DFT results

[PET-OMat-S (machine-learned potential)] tetragonal Al1 As4 Ga1 In2 (I-42m), tin incorporated on the gallium sublattice, 1 in 5: substitution energy = 0.61 eV
[PBEsol] Mn5Ni (P-62m), (10-10) surface, 11.1 Å film (remark: doubtful): magnetic moment = 0.67 μB per atom
[r2SCAN] tetragonal Al1 Ni4 (I4/m), (001) facet, 5.3 Å film: mean distance to the nearest neighbour = 2.425 Å, distance between the film's outermost nuclei = 3.612 Å, shortest distance between two atoms = 2.414 Å
[PBEsol] monoclinic As1 Ir1 Te1 (P21/c), (001) facet, 15.5 Å film: electron affinity = 4.61 eV
[LDA] tetragonal Hf4 Ni1 Si1 (P4/mcc), neutral hafnium antisite on the nickel site, 24-atom cell: density of states within about 0.4 eV of the Fermi level = 0.947 states/eV per atom
[PBEsol] cubic Ge1 Ni2 Zn3 (Fd-3m), manganese incorporated on the nickel sublattice, 1 in 8: substitution energy = 1.00 eV
[PBEsol+DMFT] WMn4Al (F-43m), Mo substituting for Mn, 1 in 16: largest lasting moment of a d shell in the paramagnet = 0.662 μB, largest instantaneous moment of a d shell = 2.067 μB
[r2SCAN] monoclinic Au8 In1 (C2/m): volume = 17.9 Å³ per atom
[HSE06] SnFBr (P21/m), sheet, 1 layer (remark: doubtful: the cells may differ in a second way, such as a distortion that only some of them made, so their differences needn't come from the stated change): ionization energy = 6.39 eV
[LDA] orthorhombic Ga5 N1 P4 (Imm2), (100) facet, 7.4 Å film: ionization energy = 5.50 eV
[r2SCAN] rhombohedral Al2 Ga2 N1 P3 (R3m): lattice constant a = 3.682 Å, lattice constant c = 36.16 Å
[r2SCAN+D3(BJ)] monoclinic Bi2 Sb4 Se1 Te8 (Cm), two-dimensional structure, 1 layer: formation energy = -0.13 eV per atom
[MACE-MPA-0 (machine-learned potential)] trigonal C1 Mn6 N2 (P-31m): bulk modulus = 96 GPa
[optB88-vdW] monoclinic Ga2 In4 Sr3 (C2/m), (010) facet, 9.7 Å film: work function = 3.78 eV
[AM05] InTe (Fm-3m): density of states within about 0.4 eV of the Fermi level = 0.447 states/eV per atom
[HSE06] orthorhombic Ta2O5 (tantalum(V) oxide) (Pmmn), antimony incorporated on the tantalum sublattice, 12.5% Sb: theoretical widest gap near the Fermi level = 3.800 eV, theoretical gap between filled and empty levels = 3.800 eV; vs experimental value: undoped Ta2O5 (phase not stated): band gap = 3.9 eV